Simulation summary

VWMoRu [F-43m] / PET-OMAD-S (machine-learned potential) / modulus of rigidity (Hill average) 105.3 GPa / Hill-averaged Young's modulus 278.9 GPa / c11 400.9 GPa / c12 196.0 GPa / c44 107.3 GPa / ν_VRH 0.324
Ga4Al4P3As4Sb [Pm] / PET-OMat-S+D3(BJ) (machine-learned potential) / modulus of rigidity (Hill average) 40.00 GPa / Hill-averaged Young's modulus 101.1 GPa / maximum phonon frequency at Γ (simulation cell) 438.5 cm-1 / formation energy referenced to the Pm phases of Ga8P3As4Sb and Al8P3As4Sb 1.381 meV atom⁻¹ / ν_VRH 0.263 / empirical Vickers hardness estimate 6.040 GPa
Co2Pt2NiAl [P4mm] / EAM (force field) (remark: doubtful: it relaxed to a cell whose proportions differ from the given one's by over 8%) / modulus of rigidity (Hill average) 52.90 GPa / Hill-averaged Young's modulus 142.1 GPa / c11 238.0 GPa / c12 89.84 GPa / c13 129.6 GPa / c33 183.8 GPa
Bi2Au2KRb2Cs [Pm] / MACE-MPA-0+D3(BJ) (machine-learned potential) / modulus of rigidity (Hill average) 6.60 GPa / Hill-averaged Young's modulus 17.78 GPa / maximum phonon frequency at Γ (simulation cell) 156.2 cm-1 / formation energy referenced to the Pm phases of CsK3Au2Bi2 and CsRb3Au2Bi2 -1.345 meV atom⁻¹ / ν_VRH 0.346 / polycrystalline P-wave velocity 2.107 km/s